In2TeS in R3m, sheet, 1 layer | HSE06+D3 | cleavage energy 0.2 J/m²
FeCoPt2 in I4/mmm, (100) surface, 3.8 Å film | BEEF-vdW (remark: doubtful: it includes the strain energy of another functional's geometry) | surface energy 2.1 J/m²
Ru2ZnO6 in P42/mnm, Mo substituting for Ru, 1 in 8 | GGA-PBEsol (remark: doubtful: the average over energy may be far from the value at the Fermi level itself, and can even change the other way) | density of states within about 0.4 eV of the Fermi level 0.539 states/eV per atom
tetragonal V$_8$Au (101) in I4/mmm, tetragonal, 5.8 Å film | HSE06 hybrid DFT | work function 3.8 eV